Calculated properties

At the mTASK level, 2H-niobium disulfide shows a D(E) averaged from about 0.4 eV below to about 0.4 eV above E$_{F}$ of 0.651 states/eV per atom.
At the r²SCAN level, a neutral La vacancy (next to 4 Br and 2 Cl) in La4Br5Cl (space group C2/m) (30-atom cell) shows a D(E) averaged from about 0.4 eV below to about 0.4 eV above E$_{F}$ of 0.416 states/eV per atom.
According to optB88-vdW, PdAu$_{5}$In$_{2}$ (space group Pbam, no. 55) has a D(E) averaged from about 0.4 eV below to about 0.4 eV above E$_{F}$ of 0.352 states/eV per atom.
According to AM05, substitutional Li on the Ga site in Ca$_{2}$Pt$_{2}$Ga (space group P$\bar{1}$, no. 2) (1 out of 6) has a D(E) averaged from about 0.4 eV below to about 0.4 eV above E$_{F}$ of 0.373 states/eV per atom.
At the HSE level, a neutral Pt antisite on the Rh site in RhPt$_{5}$In$_{2}$ (space group Pbam, no. 55) (calculated in a cell of 32 atoms) shows a D(E) averaged from about 0.4 eV below to about 0.4 eV above E$_{F}$ of 0.578 states/eV per atom.
At the GGA-PBEsol level, substitutional Ti on the vanadium site (site 2 of 2) in V$_{3}$Mo$_{8}$ (space group C2/m, no. 12) (1 out of 9) shows a D(E) averaged from about 0.4 eV below to about 0.4 eV above E$_{F}$ of 0.582 states/eV per atom.
At the r²SCAN+SOC level, substitutional Sn on the In site in Ni$_{9}$InSb$_{2}$ (space group P4/mmm, no. 123) (1 out of 4) shows a D(E) averaged from about 0.4 eV below to about 0.4 eV above E$_{F}$ of 0.640 states/eV per atom.
According to r²SCAN, substitutional Si on the vanadium site (12-fold site) in V$_{5}$Se$_{4}$ (space group I4/m, no. 87) (1 out of 15) has a D(E) averaged from about 0.4 eV below to about 0.4 eV above E$_{F}$ of 0.550 states/eV per atom.